- bare Ta(110), surface Ta atom (bonded to 10 Ta, and to Cl of the adsorbate; level with the adsorbate-free surface's top heavy atom; one of 3 alike) beside intact adsorbed SiMe3Cl, coverage 0.81 per nm²: RPBE ΔSCF on r2SCAN+rVV10 geometries (remark: its lab check passed, but had no case like this; at best metastable, as a reacted form is lower) Ta 4f7/2 core-level binding energy relative to EF (calibrated against one experimental peak) 22.00 eV, binding energy offset of the tantalum 4f7/2 photoemission peak from the substrate's own peak 0.44 eV